| Formula | Symmetry | Case | Method | Result |
|---|---|---|---|---|
| Sc5Ge3 | P6_3/mcm, no. 193 | - | r2SCAN | phonon-limited resistivity at 300 K along the best direction in r2SCAN, with any correction for spin-orbit coupling 85.27 μΩ cm |
| Sc5Si3 | P6_3/mcm, no. 193 | - | r2SCAN | phonon-limited resistivity at 300 K along the best direction in r2SCAN, with any correction for spin-orbit coupling 88.65 μΩ cm |
| B1 ScS | - | - | r2SCAN | phonon-limited resistivity at 300 K along the best direction in r2SCAN, with any correction for spin-orbit coupling 31.76 μΩ cm |
| TiGe | Pnma, no. 62 | - | r2SCAN | phonon-limited resistivity at 300 K along the best direction in r2SCAN, with any correction for spin-orbit coupling 28.71 μΩ cm |
| ScZr5N6 | C2/m, no. 12 | - | r2SCAN | phonon-limited resistivity at 300 K along the best direction in r2SCAN, with any correction for spin-orbit coupling 15.98 μΩ cm |
| SrAg4Si2 | Cmmm, no. 65 | - | r2SCAN | phonon-limited resistivity at 300 K along the best direction in r2SCAN, with any correction for spin-orbit coupling 11.52 μΩ cm |
| ScNiAl2 | Cmcm, no. 63 | - | r2SCAN | phonon-limited resistivity at 300 K along the best direction in r2SCAN, with any correction for spin-orbit coupling 11.49 μΩ cm |
| Ti3NbN4 | Pm-3m, no. 221 | - | r2SCAN | phonon-limited resistivity at 300 K along the best direction in r2SCAN, with any correction for spin-orbit coupling 25.77 μΩ cm |
| BaNiIn2 | Cmcm, no. 63 | - | r2SCAN | phonon-limited resistivity at 300 K along the best direction in r2SCAN, with any correction for spin-orbit coupling 25.42 μΩ cm |
| Ni5BeB2 | I4/mcm | - | r2SCAN | phonon-limited resistivity at 300 K along the best direction in r2SCAN, with any correction for spin-orbit coupling 23.62 μΩ cm |
| Zr8C3O2 | R-3m | spin-orbit: if heavy | r2SCAN | phonon-limited resistivity at 300 K along the best direction in r2SCAN, with any correction for spin-orbit coupling 25.68 μΩ cm; ratio of the highest to the lowest resistivity by direction in r2SCAN, with any correction for spin-orbit coupling 1.43; phonon-limited resistivity at 77 K by Ziman's formula in r2SCAN, with any correction for spin-orbit coupling 3.08 μΩ cm; rise of the phonon-limited resistivity with temperature at 300 K 0.411 % per K; Drude lifetime of the electrons at 300 K in r2SCAN, with any correction for spin-orbit coupling 12.8 fs; plasma energy in r2SCAN, with any correction for spin-orbit coupling 3.65 eV |
| Zr6C5 | C2/m, no. 12 | - | r2SCAN | phonon-limited resistivity at 300 K along the best direction in r2SCAN, with any correction for spin-orbit coupling 17.58 μΩ cm |
| silver subfluoride (Ag2F) | - | - | r2SCAN | phonon-limited resistivity at 300 K along the best direction in r2SCAN, with any correction for spin-orbit coupling 10.87 μΩ cm |
| V2B3 | Cmcm, no. 63 | - | r2SCAN | phonon-limited resistivity at 300 K along the best direction in r2SCAN, with any correction for spin-orbit coupling 10.66 μΩ cm |
| Nb2VC2 | R-3m | spin-orbit: if heavy | r2SCAN | phonon-limited resistivity at 300 K along the best direction in r2SCAN, with any correction for spin-orbit coupling 15.79 μΩ cm; ratio of the highest to the lowest resistivity by direction in r2SCAN, with any correction for spin-orbit coupling 1.24; phonon-limited resistivity at 77 K by Ziman's formula in r2SCAN, with any correction for spin-orbit coupling 1.51 μΩ cm; rise of the phonon-limited resistivity with temperature at 300 K in r2SCAN, with any correction for spin-orbit coupling 0.446 % per K; Drude lifetime of the electrons at 300 K in r2SCAN, with any correction for spin-orbit coupling 11.5 fs; plasma energy in r2SCAN, with any correction for spin-orbit coupling 4.86 eV |
| LaCdGa | C2/m, no. 12 | - | r2SCAN | phonon-limited resistivity at 300 K along the best direction in r2SCAN, with any correction for spin-orbit coupling 63.53 μΩ cm |
| Sc4As3S | Cmmm, no. 65 | - | r2SCAN | phonon-limited resistivity at 300 K along the best direction in r2SCAN, with any correction for spin-orbit coupling 16.15 μΩ cm |
| Nb2InB | P6_3/mmc, no. 194 | - | r2SCAN | phonon-limited resistivity at 300 K along the best direction in r2SCAN, with any correction for spin-orbit coupling 21.25 μΩ cm |
| Ti2MoIn | Fm-3m, no. 225 | spin-orbit: if heavy | r2SCAN | phonon-limited resistivity at 300 K along the best direction in r2SCAN, with any correction for spin-orbit coupling 29.65 μΩ cm; ratio of the highest to the lowest resistivity by direction in r2SCAN, with any correction for spin-orbit coupling 1.00; phonon-limited resistivity at 77 K by Ziman's formula in r2SCAN, with any correction for spin-orbit coupling 3.96 μΩ cm; rise of the phonon-limited resistivity with temperature at 300 K in r2SCAN, with any correction for spin-orbit coupling 0.375 % per K; Drude lifetime of the electrons at 300 K 14.1 fs; plasma energy in r2SCAN 3.42 eV |
| SrCaZn | P4/nmm, no. 129 | - | r2SCAN | phonon-limited resistivity at 300 K along the best direction in r2SCAN, with any correction for spin-orbit coupling 25.14 μΩ cm; product of density and phonon-limited resistivity at 300 K 82.7 μΩ cm g/cm³ |
| V3B2 | P4/mbm | - | r2SCAN | phonon-limited resistivity at 300 K along the best direction in r2SCAN, with any correction for spin-orbit coupling 6.96 μΩ cm |
| Ti3N2 | R-3c | - | r2SCAN | phonon-limited resistivity at 300 K along the best direction in r2SCAN, with any correction for spin-orbit coupling 35.16 μΩ cm |
| Sc2BC2 | I4/mmm, no. 139 | - | r2SCAN | phonon-limited resistivity at 300 K along the best direction in r2SCAN, with any correction for spin-orbit coupling 11.97 μΩ cm |
| ZrTiC | C2/m | - | r2SCAN | phonon-limited resistivity at 300 K along the best direction in r2SCAN, with any correction for spin-orbit coupling 28.15 μΩ cm |
| RuB2 | Pmmn, no. 59 | - | r2SCAN | phonon-limited resistivity at 300 K along the best direction in r2SCAN, with any correction for spin-orbit coupling 23.02 μΩ cm |
| SrRh12B6 | R-3m | - | r2SCAN | phonon-limited resistivity at 300 K along the best direction in r2SCAN, with any correction for spin-orbit coupling 43.91 μΩ cm |
| Sc2AsSe | C2/m, no. 12 | spin-orbit: if heavy | r2SCAN | phonon-limited resistivity at 300 K along the best direction in r2SCAN, with any correction for spin-orbit coupling 18.07 μΩ cm; ratio of the highest to the lowest resistivity by direction in r2SCAN, with any correction for spin-orbit coupling 1.32; phonon-limited resistivity at 77 K by Ziman's formula in r2SCAN, with any correction for spin-orbit coupling 2.33 μΩ cm; rise of the phonon-limited resistivity with temperature at 300 K in r2SCAN, with any correction for spin-orbit coupling 0.377 % per K; Drude lifetime of the electrons at 300 K in r2SCAN, with any correction for spin-orbit coupling 12.9 fs; plasma energy in r2SCAN, with any correction for spin-orbit coupling 4.39 eV |
| Sc3Ni2Zn3 | Cmcm, no. 63 | spin-orbit: if heavy | r2SCAN | phonon-limited resistivity at 300 K along the best direction in r2SCAN, with any correction for spin-orbit coupling 51.11 μΩ cm; ratio of the highest to the lowest resistivity by direction in r2SCAN, with any correction for spin-orbit coupling 4.18; phonon-limited resistivity at 77 K by Ziman's formula in r2SCAN, with any correction for spin-orbit coupling 16.07 μΩ cm; rise of the phonon-limited resistivity with temperature at 300 K 0.352 % per K; Drude lifetime of the electrons at 300 K in r2SCAN, with any correction for spin-orbit coupling 6.2 fs; plasma energy in r2SCAN, with any correction for spin-orbit coupling 3.06 eV |
| Zr2Si | I4/mcm | - | r2SCAN | phonon-limited resistivity at 300 K along the best direction in r2SCAN, with any correction for spin-orbit coupling 12.08 μΩ cm |
| SrAg | Pnma | - | r2SCAN | phonon-limited resistivity at 300 K along the best direction in r2SCAN, with any correction for spin-orbit coupling 14.96 μΩ cm |
| Sc2Al3 | Fdd2, no. 43 | - | r2SCAN | phonon-limited resistivity at 300 K along the best direction in r2SCAN, with any correction for spin-orbit coupling 34.44 μΩ cm |
| Sc2Nb3Si3 | Amm2, no. 38 | - | r2SCAN | phonon-limited resistivity at 300 K along the best direction in r2SCAN, with any correction for spin-orbit coupling 42.98 μΩ cm |